Computed values

Calculations on a silicon antisite on the carbon site complexed with a vanadium-for-silicon substitution in 4H-SiC (4H polytype, charge +1, on the C site with 4 Si at 1.89 Å and the Si site with 4 C at 1.88 to 1.89 Å, atom: V with 4 C at 1.91 to 2.37 Å and 4 Si at 2.29 to 2.63 Å, part of the defect) with HSE06 ΔSCF on r²SCAN geometries (remark: such values missed their lab check, which had only other elements) yield a core-level shift of the V 2p binding energy, referenced to vanadium (V) substituting for Si in charge state +1 of -0.92 eV.